DFT results

Compound & Symmetry & Method & Atomic volume [Å3/atom] \\
\hline
ZrPdAg & P63/mmc & EAM (force field) & 18.7 \\